Calculated properties

* Zn2Sn2P2BiSb in P1: rMS-RPBEl ΔE_mix vs. Cc ZnSnPSb and Cc ZnSnPBi 1.671 meV per atom